{"formula": "CrMoCN (11-20)", "sg": "P-3m1, No. 164", "case": "4.1 Å thick film", "xc": "SG4", "remark": "doubtful: it includes the strain energy of another functional's geometry", "surface energy γ [J/m²]": 3.29}
{"formula": "Ba4LaO5 (100)", "sg": "I4, No. 79", "case": "8.5 Å thick film", "xc": "HSEsol", "remark": "doubtful: it includes the strain energy of another functional's geometry", "surface energy γ [J/m²]": 0.48}
{"formula": "Y2PbTe4 (001)", "sg": "C2/m, No. 12", "case": "13.6 Å thick film", "xc": "BEEF-vdW", "remark": "doubtful: it includes the strain energy of another functional's geometry", "surface energy γ [J/m²]": 0.66}
{"formula": "VNbO4 (001)", "sg": "P2/c, No. 13", "case": "7.5 Å thick film", "xc": "MACE-MPA-0 (machine-learned potential)", "surface energy γ [J/m²]": 1.05}
{"formula": "RbAuSeS2 (001)", "sg": "C2/c, No. 15", "case": "13.7 Å thick film", "xc": "PET-MAD-S 1.6+D3(BJ) (machine-learned potential)", "surface energy γ [J/m²]": 0.24}
{"formula": "Sr2AgBi (110)", "sg": "Fm-3m, No. 225", "case": "11.2 Å thick film", "xc": "HSE06 hybrid DFT", "remark": "doubtful: it includes the strain energy of another functional's geometry", "surface energy γ [J/m²]": 0.53}
{"formula": "AgCd2GaS4 (100)", "sg": "I-42m, No. 121", "case": "5.7 Å thick film", "xc": "DFT (PBEsol)", "surface energy γ [J/m²]": 0.67}
{"formula": "NbNi2Al (110)", "sg": "P4/mmm, No. 123", "case": "9.8 Å thick film", "xc": "r2SCAN meta-GGA", "surface energy γ [J/m²]": 2.14}
{"formula": "tetragonal CsAgCl2 (100)", "case": "9.9 Å thick film", "xc": "r2SCAN+D3(BJ)", "remark": "doubtful: it includes the strain energy of another functional's geometry", "surface energy γ [J/m²]": 0.28}
{"formula": "Ta2NbMo5 (100)", "sg": "I4/mmm, No. 139", "case": "11.2 Å thick film", "xc": "r2SCAN+SOC", "remark": "doubtful: it includes the strain energy of another functional's geometry", "surface energy γ [J/m²]": 2.94}
{"formula": "MgCdHg2Te4 (11-20)", "sg": "R3m, No. 160", "case": "11.5 Å thick film", "xc": "r2SCAN meta-GGA", "surface energy γ [J/m²]": 0.23}
{"formula": "Ti2AgAl3", "sg": "Cmmm", "case": "(010) surface, 18.6 Å film", "xc": "DFT (PBEsol)", "surface energy γ [J/m²]": 2.03}
{"formula": "Co3PdNi2 (11-20)", "sg": "P3m1, No. 156", "case": "7.6 Å thick film", "xc": "SOGGA", "remark": "doubtful: it includes the strain energy of another functional's geometry", "surface energy γ [J/m²]": 2.50}
{"formula": "AuAg2SiSe4", "sg": "I-42m", "case": "(100) surface, 11.5 Å film", "xc": "r2SCAN meta-GGA", "surface energy γ [J/m²]": 0.28}
{"formula": "Sr2Cu3Al6 (10-10)", "sg": "P-62m, No. 189", "case": "20.1 Å thick film", "xc": "HSE06 hybrid DFT", "remark": "doubtful: it includes the strain energy of another functional's geometry", "surface energy γ [J/m²]": 0.85}
{"formula": "Sc3Ru2Al (101)", "sg": "P4/mmm, No. 123", "case": "6.1 Å thick film", "xc": "r2SCAN meta-GGA", "surface energy γ [J/m²]": 2.00}